HSE06 gives Li$_2$O$_4$PTl [I$\bar{4}$2m, #121] a formation energy of -2.11 eV per atom. PBEsol predicts that Nb4VCrC2N4 [Cm] has a volume of 10.0 Å³ per atom. GW (G0W0@PBEsol) predicts that S$_5$Sb$_2$ [Fdd2, #43] has a calculated band gap of 3.04 eV. HISS gives InMgRh$_2$ [Fm$\bar{3}$m, #225] a calculated band gap of 0.00 eV. HISS predicts that VTl2F4 [I4/mmm] (+1.6% biaxial strain in the (001) plane) has a calculated band gap of 2.20 eV. PBEsol predicts that Al$_3$BP$_3$Sb [Amm2, #38] has a calculated band gap of 0.61 eV. EAM (force field) gives AgCuPt$_2$ [P4mm, #99] a volume of 14.5 Å³ per atom. PBEsol gives InPd$_2$Pt$_2$ [Immm, #71] a volume of 15.6 Å³ per atom. HSEsol predicts that CdSn$_4$Te$_5$ [I4/mmm, #139] has a volume of 30.2 Å³ per atom. optB88-vdW predicts that Na$_2$RbSe$_4$Ta [I$\bar{4}$2m, #121] has a hole mass (harmonic mean over directions) of 1.049 m_e. PBEsol predicts that AlB$_2$InN$_4$ [Pm, #6] has a calculated band gap of 2.10 eV. LDA predicts that Au$_2$Ni$_3$Y [P6/mmm, #191] has a formation energy of -0.38 eV per atom.